Calculated properties

| Formula | System | Functional | Remark | Result |
|---|---|---|---|---|
| amorphous SiOₓ with x = 1.5 (modelled as Si44O66) | reaction Si-Si + NH3 → Si-NH2 + H-Si of one molecule with one Si-Si bond, at one 2.29 Å bond picked as typical, with the attacked Si bonded to 2 O and 2 Si, and the leaving Si to 1 O and 3 Si at angles of 101°, 104° and 110° to the bond, at the transition state | r2SCAN+rVV10 | the glass is a bond-switching model; other bonds change too | imaginary wavenumber with the rest of the glass held still 494 cm-1; distance from the attacked Si to the leaving Si 2.59 Å; distance from the attacked Si to the molecule's N 2.62 Å; distance from the molecule's N to the transferred H 1.81 Å; distance from the leaving Si to the transferred H 1.68 Å |
| amorphous hydrogenated silicon carbonitride (a-SiCN:H) containing 39 at.% hydrogen (Si36N22C28H54 model) | reaction Si-CH3 + CH3OH → Si-OCH3 + CH4 of one molecule with one Si-CH3 bond, at one 1.86 Å bond picked for a low product, with the attacked Si bonded to 1 H, 2 N and 1 C, and the leaving C to 3 H and 1 Si at angles of 105°, 107° and 120° to the bond, at the transition state | r2SCAN+rVV10 | the glass is a bond-switching model | imaginary wavenumber with the rest of the glass held still 884 cm-1; distance from the attacked Si to the leaving C 2.16 Å; distance from the attacked Si to the molecule's O 1.87 Å; distance from the molecule's O to the transferred H 1.34 Å; distance from the leaving C to the transferred H 1.26 Å |
| ZrO2 in the amorphous state | reaction Zr-O + H2O → Zr-OH + H-O of one molecule with one Zr-O bond, at one 1.96 Å bond picked for a low product, with the attacked Zr bonded to 6 O, and the leaving O to 2 Zr at an angle of 146° to the bond, at the transition state | r2SCAN+rVV10 | a learned potential made the glass; other bonds change too; the attacked bond doesn't fully break | imaginary wavenumber with the rest of the glass held still 787 cm-1; distance from the attacked Zr to the leaving O 2.38 Å; distance from the attacked Zr to the molecule's O 2.22 Å; distance from the molecule's O to the transferred H 1.15 Å; distance from the leaving O to the transferred H 1.28 Å |
| SrTiO3 in the amorphous state | reaction Sr-O + H2O → Sr-OH + H-O of one molecule with one Sr-O bond, at one 2.59 Å bond picked as typical, with the attacked Sr bonded to 7 O, and the leaving O to 1 Ti and 3 Sr at angles of 89°, 97° and 110° to the bond, at the transition state | r2SCAN+rVV10 | a learned potential made the glass; other bonds change too; the attacked bond doesn't fully break | imaginary wavenumber with the rest of the glass held still 416 cm-1; distance from the attacked Sr to the leaving O 2.89 Å; distance from the attacked Sr to the molecule's O 2.89 Å; distance from the molecule's O to the transferred H 1.23 Å; distance from the leaving O to the transferred H 1.21 Å |
| porous organosilicate glass (SiCOH) with two methyl groups to three Si (modelled as Si27C18O45H54) | reaction Si-O + H2 → Si-H + H-O of one molecule with one Si-O bond, at one 1.61 Å bond picked as typical, with the attacked Si bonded to 4 O, and the leaving O to 2 Si at an angle of 143° to the bond, at the transition state | r2SCAN+rVV10 | the glass is a bond-switching model | imaginary wavenumber with the rest of the glass held still 895 cm-1; distance from the attacked Si to the leaving O 1.79 Å; distance from the attacked Si to the molecule's attacking H 1.69 Å; distance from the molecule's attacking H to the transferred H 1.24 Å; distance from the leaving O to the transferred H 1.08 Å |
| amorphous SiOₓ with x = 1.75 (modelled as Si40O70) | reaction Si-Si + H2O → Si-OH + H-Si of one molecule with one Si-Si bond, at one 2.32 Å bond picked for a low transition state and as typical, with the attacked Si bonded to 3 O and 1 Si, and the leaving Si to 3 O and 1 Si at angles of 103°, 111° and 119° to the bond, at the transition state | r2SCAN+rVV10 | the glass is a bond-switching model; other bonds change too | imaginary wavenumber with the rest of the glass held still 1131 cm-1; distance from the attacked Si to the leaving Si 2.64 Å; distance from the attacked Si to the molecule's O 1.84 Å; distance from the molecule's O to the transferred H 1.31 Å; distance from the leaving Si to the transferred H 1.72 Å |
| a-Si:H with 10 at.% H (H12Si108 model) | reaction Si-H + H2O → Si-OH + H2 of one molecule with one Si-H bond, at one 1.5 Å bond picked as typical, with the attacked Si bonded to 2 H and 2 Si, and the leaving H to 1 Si, at the transition state | r2SCAN+rVV10 | a learned potential made the glass | imaginary wavenumber with the rest of the glass held still 1224 cm-1; distance from the attacked Si to the leaving H 1.79 Å; distance from the attacked Si to the molecule's O 1.83 Å; distance from the molecule's O to the transferred H 1.15 Å; distance from the leaving H to the transferred H 1.16 Å |
| a-SiOCN (11 at.% H, Si40O40N18C10H14 supercell) | reaction Si-C + H2 → Si-H + H-C of one molecule with one Si-C bond, at one 1.93 Å bond picked as typical, with the attacked Si bonded to 1 O, 1 N and 2 C, and the leaving C to 4 Si at angles of 102°, 107° and 113° to the bond, at the transition state | r2SCAN+rVV10 | the glass is a bond-switching model; other bonds change too | imaginary wavenumber with the rest of the glass held still 1044 cm-1; distance from the attacked Si to the leaving C 2.27 Å; distance from the attacked Si to the molecule's attacking H 1.61 Å; distance from the molecule's attacking H to the transferred H 1.06 Å; distance from the leaving C to the transferred H 1.38 Å |
| hydrogenated amorphous silicon carbide (SiC:H) with 42% H (modelled as Si40C44H60) | reaction Si-C + H2O → Si-OH + H-C of one molecule with one Si-C bond, at one 1.86 Å bond picked as typical, with the attacked Si bonded to 1 H and 3 C, and the leaving C to 4 Si at angles of 95°, 104° and 109° to the bond, at the transition state | r2SCAN+rVV10 | the glass is a bond-switching model | imaginary wavenumber with the rest of the glass held still 932 cm-1; distance from the attacked Si to the leaving C 2.39 Å; distance from the attacked Si to the molecule's O 1.82 Å; distance from the molecule's O to the transferred H 1.12 Å; distance from the leaving C to the transferred H 1.58 Å |
| amorphous Sc2O3 | reaction Sc-O + H2O → Sc-OH + H-O of one molecule with one Sc-O bond, at one 2.11 Å bond picked for a low transition state and for a low product, with the attacked Sc bonded to 6 O, and the leaving O to 4 Sc at angles of 101°, 104° and 113° to the bond, at the transition state | r2SCAN+rVV10 | a learned potential made the glass; the attacked bond doesn't fully break | imaginary wavenumber with the rest of the glass held still 237 cm-1; distance from the attacked Sc to the leaving O 2.26 Å; distance from the attacked Sc to the molecule's O 2.28 Å; distance from the molecule's O to the transferred H 1.24 Å; distance from the leaving O to the transferred H 1.18 Å |
| silicon-rich amorphous SiN:H containing 13 at.% hydrogen (modeled as Si52N56H16) | reaction Si-Si + H2O → Si-OH + H-Si of one molecule with one Si-Si bond, at one 2.58 Å bond picked as typical, with the attacked Si bonded to 3 N and 1 Si, and the leaving Si to 3 N and 1 Si at angles of 100°, 117° and 123° to the bond, at the transition state | r2SCAN+rVV10 | the glass is a bond-switching model; other bonds change too; the highest of 2 saddles | imaginary wavenumber with the rest of the glass held still 1313 cm-1; distance from the attacked Si to the leaving Si 2.97 Å; distance from the attacked Si to the molecule's O 2.88 Å; distance from the molecule's O to the transferred H 1.42 Å; distance from the leaving Si to the transferred H 2.03 Å |
| methyl-terminated OSG (SiCOH) with Me/Si ≈ 0.33 (Si30C10O55H30 cell) | reaction Si-CH3 + HF → Si-F + CH4 of one molecule with one Si-CH3 bond, transition state of attack on Si bonded to 3 O and 1 C, at one 1.83 Å bond chosen for a low-energy TS, the leaving C linked to 3 H and 1 Si with angles of 109°, 111° and 113° to that bond | r2SCAN+rVV10 | the glass is a bond-switching model | imaginary wavenumber with the rest of the glass held still 711 cm-1; distance from the attacked Si to the leaving C 2.06 Å; distance from the attacked Si to the molecule's F 1.95 Å; distance from the molecule's F to the transferred H 1.22 Å; distance from the leaving C to the transferred H 1.31 Å |
| low-density amorphous SiO2 | reaction Si-O + HF → Si-F + H-O of one molecule with one Si-O bond, at one 1.63 Å bond picked for a low product, with the attacked Si bonded to 4 O, and the leaving O to 2 Si at an angle of 160° to the bond, at the transition state | r2SCAN+rVV10 | the glass is a bond-switching model | imaginary wavenumber with the rest of the glass held still 441 cm-1; distance from the attacked Si to the leaving O 1.83 Å; distance from the attacked Si to the molecule's F 1.89 Å; distance from the molecule's F to the transferred H 1.15 Å; distance from the leaving O to the transferred H 1.21 Å |
| Si4O5N2 in the amorphous state | reaction Si-N + NH3 → Si-NH2 + H-N of one molecule with one Si-N bond, at one 1.76 Å bond picked as typical, with the attacked Si bonded to 3 O and 1 N, and the leaving N to 3 Si at angles of 111° and 119° to the bond, at the transition state | r2SCAN+rVV10 | a learned potential made the glass; a higher saddle may lie on the way | imaginary wavenumber with the rest of the glass held still 228 cm-1; distance from the attacked Si to the leaving N 2.04 Å; distance from the attacked Si to the molecule's N 1.93 Å; distance from the molecule's N to the transferred H 1.47 Å; distance from the leaving N to the transferred H 1.12 Å |
| MgSiO3 in the amorphous state | reaction Mg-O + H2O → Mg-OH + H-O of one molecule with one Mg-O bond, at one 1.91 Å bond picked for a low transition state, with the attacked Mg bonded to 5 O, and the leaving O to 1 Si and 2 Mg at angles of 88° and 170° to the bond, at the transition state | r2SCAN+rVV10 | a learned potential made the glass; other bonds change too; the attacked bond doesn't fully break | imaginary wavenumber with the rest of the glass held still 215 cm-1; distance from the attacked Mg to the leaving O 2.21 Å; distance from the attacked Mg to the molecule's O 2.04 Å; distance from the molecule's O to the transferred H 1.87 Å; distance from the leaving O to the transferred H 0.98 Å |
| FSG (SiOF) with 7 at.% F (modeled as Si36F8O68) | reaction Si-F + HBr → Si-Br + HF of one molecule with one Si-F bond, at one 1.58 Å bond picked as typical, with the attacked Si bonded to F at 1.58, O at 1.60, O at 1.60 and O at 1.63 Å, and the leaving F to 1 Si, at the transition state | r2SCAN+rVV10 | the glass is a bond-switching model | imaginary wavenumber with the rest of the glass held still 317 cm-1; distance from the attacked Si to the leaving F 1.83 Å; distance from the attacked Si to the molecule's Br 2.65 Å; distance from the molecule's Br to the transferred H 1.69 Å; distance from the leaving F to the transferred H 1.15 Å |